Simulation summary

hexagonal SrTa4O11 (P6322, #182), (10-10) slab, outermost layer 2 O, subsurface 2 O and 2 Ta, from the bulk band edges
functional: r²SCAN
valence band maximum below the vacuum level: 7.1 eV

tetragonal Cu4TiS4 (I-42m, #121), (001) slab, outermost layer Cu, subsurface 2 S, from the bulk band edges
functional: HSE
valence band maximum below the vacuum level: 6.8 eV

monoclinic zinc metaborate (ZnB2O4) (C2/c, #15), (010) slab, outermost layer Zn, subsurface 2 O, from the bulk band edges
functional: HSE
valence band maximum below the vacuum level: 8.0 eV

Y2S3 (Pnma), (100) surface, ending in S over Y and S, from the bulk band edges
functional: r²SCAN
valence band maximum below the vacuum level: 5.7 eV

monoclinic Cu2ZnSiTe3S (Cm, #8), (11-1) slab, outermost layer Te, subsurface Si, from the bulk band edges
functional: HSE
valence band maximum below the vacuum level: 5.5 eV

monoclinic Y(SeO3)F (P21/m, #11), (001) slab, outermost layer YF, subsurface 2 O, from the bulk band edges
functional: HSE
valence band maximum below the vacuum level: 6.6 eV

rhombohedral Ba7Zr(BO3)6 (R-3, #148), (10-11) slab, outermost layer Ba, subsurface 2 O, from the bulk band edges
functional: HSE
valence band maximum below the vacuum level: 4.9 eV

orthorhombic MnPt3O6 (Cmmm, #65), (100) slab, outermost layer a half layer of Pt, subsurface 2 O, from the bulk band edges
functional: HSE
valence band maximum below the vacuum level: 5.9 eV